DFT results

NaBiO2 in C2/c, gap: G0W0 / G₀W₀@r2SCAN / calculated least direct gap by G0W0, before the exciton 2.54 eV
monoclinic P₂O₅ (phosphorus(V) oxide) in C2, monoclinic, gap: G0W0 / G₀W₀@r2SCAN / calculated least direct gap by G0W0, before the exciton 9.15 eV